First-principles data

## GeO2 doped to 10^16 cm⁻³ with nitrogen, grown at 1300 °C in 10^0 bar of hydrogen with the anion chemical potential a fraction 1 of the way from the anion-poor to the anion-rich limit, and subsequently annealed at 1000 °C
VASP (PBEsol with hybrid band edges) results
remark: hydrogen from H2 or its compound with the anion, whichever gives it the lower chemical potential
acceptor level: 2.67 eV

## Cd primary knock-on atom in GaP strained by +1%
DFT-PBEsol results
energy of the Frenkel pair: 4.46 eV

## (310)-oriented orthorhombic AuLaAs2 surface (Pnma)
r2SCAN+rVV10 results
work function: 4.3 eV

## cubic HeAl8 (Fm-3m)
DFT-r2SCAN results
volume: 16 Å³ per atom

## monoclinic ZrNF (P21/m)
r2SCAN+rVV10 results
formation energy: -2.9 eV per atom

## rhombohedral Hf2TlTe4 (R3m)
r2SCAN+rVV10 results
formation energy: -0.8 eV per atom

## orthorhombic Ir3Ni2La5 (Immm), wavelength: 2000, thickness: 10
r2SCAN+rVV10 results
least plasma energy over polarisations: 1.93 eV
reflectance at 2000 nm: 68 %
plasmonic quality −ε1/ε2 at 2000 nm: 0.03
lightness L*: 79
redness a*: 0.00
yellowness b*: 1

## monoclinic InSbO4 (P21/c)
DD-r2SCANH with spin-orbit coupling results
computed band gap: 3.9 eV